At the r2SCAN+D3(BJ) level, a neutral Nb monovacancy in CuNb₂Zn₃ (P6₃/mmc, No. 194) (36-atom supercell, elemental reference states) shows a defect formation energy of 2.59 eV. At the DFT-r2SCAN level, the (010) surface plane of MoN₃Y (Pmc2₁, No. 26) (11.8 Å thick film) shows a conduction band minimum below the vacuum level of 3.75 eV. According to HSE12s, the (010) surface of La6SbBi5 (C2/m) (20.8 Å film) has an E_vac − E_F of 3.65 eV. At the DFT-PBEsol level, a substitutional Gd impurity at the Hf site in B1 hafnium mononitride (1-in-16 replacement) shows an a of 4.524 Å, an avg. dopant–NN distance (6 neighbors) of 2.336 Å and a ΔV/V (per-atom volumes) of 1.474 %. At the r2SCAN-L level, MoV₆ (P-1, No. 2) shows a DOS within ~0.4 eV of E_F of 1.424 states/eV per atom. According to DFT-PBEsol, the (100) surface plane of BaIn₂PtRh (P4/nmm, No. 129) (7.0 Å thick film) has a DOS within ~0.2 eV of E_F of 0.517 states/eV per atom. According to DFT-HSE06, a neutral C monovacancy (site 1 of 6) in C₆NbTa₃V₂ (P3m1, No. 156) (48-atom supercell, elemental reference states) (remark: doubtful: it includes the strain energy of another functional's geometry) has a defect formation energy of 0.37 eV. According to r2SCAN+rVV10, the (110) surface plane of Ga₂SeSi (I-42d, No. 122) (6.0 Å thick film) has an ionization energy of 5.22 eV. At the DFT-r2SCAN level, GeIn₂S (I-42d, No. 122) shows an average volume per atom of 27.8 Å3/atom. At the DFT-HSE06 level, the (110) surface plane of AgCl₆Cs₂Ga (Fm-3m, No. 225) (10.8 Å thick film) shows a mean nearest-neighbour (NN) spacing of 2.628 Å, a vertical distance between the film's topmost and bottommost nuclei of 10.62 Å and a shortest interatomic contact of 2.237 Å. At the DFT (LDA) level, neutral antisite Pt on the Ge sublattice (site 1 of 3) in AgCa₂Ge₄Pt₃ (P-4m2, No. 115) (supercell size: 30 atoms) shows a DOS within ~0.4 eV of E_F of 0.479 states/eV per atom. According to TASK, a neutral Se-on-S antisite (site 2 of 7) in TaW3S7Se (Pm) (24-atom cell) has a DOS within ~0.4 eV of E_F of 0.235 states/eV per atom. At the BEEF-vdW level, the (110) surface plane of MgNi₂Zr (Fm-3m, No. 225) (6.6 Å thick film) shows a surface energy σ of 1.53 J/m². According to HSE06+D3, Re₂SSe₂Te (P-1, No. 2) has an a of 6.591 Å, a lattice parameter b of 6.782 Å, a c lattice constant of 6.751 Å, a density ρ of 8.957 g/cm³, a mean nearest-neighbour (NN) spacing of 2.428 Å and a mean interlayer spacing ⟨d⟩ of 6.534 Å. According to OFR2, PbO2 (Pnma) has a DOS within ~0.4 eV of E_F of 0.583 states/eV per atom. According to DFT-HSE06, Cs2Li3I5 (C2/m) has a formation energy per atom of -1.55 eV per atom. According to HISS, IrO₈Ti₂W (Cmm2, No. 35) has a DOS within ~0.4 eV of E_F of 0.123 states/eV per atom. According to r2SCAN-L, a free-standing 2D crystal of S₃Se₅Sn₃Ti (Pm, No. 6) (2-layer) (remark: doubtful) has a conduction band minimum below the vacuum level of 5.83 eV. At the DFT-PBEsol level, the (11-20) surface plane of CN₃Nb₃Ti (R3m, No. 160) (4.6 Å thick film) shows a DOS within ~0.2 eV of E_F of 0.613 states/eV per atom. According to PET-OMat-S (machine-learned potential), the (10-10) surface plane of AgCePb (P6₃mc, No. 186) (4.2 Å thick film) has a surface energy σ of 0.20 J/m². According to PBEsol+DMFT, NbNi₅ (P-1, No. 2) has a largest local d moment surviving at long times in the paramagnet of 0.119 μ_B, a max. instantaneous d moment of 1.742 μ_B and a m*/m_band of 1.519. According to DFT (LDA), Ni₄P₂Zr (P4₂/mnm, No. 136) (remark: doubtful: it includes the strain energy of another functional's geometry) has a formation energy per atom of -0.90 eV per atom. According to optB88-vdW, a substitutional Zn impurity at the Al site in Al₂Ge₄Sr₃ (C2/m, No. 12) (1-in-6 replacement) (remark: doubtful: it includes the strain energy of another functional's geometry) has a substitution energy of 0.29 eV. According to SevenNet-0 (machine-learned potential), RhS₄Sb₃Se₄ (C2/m, No. 12) (remark: doubtful: it includes the strain energy of another functional's geometry) has a formation energy per atom of -0.21 eV per atom.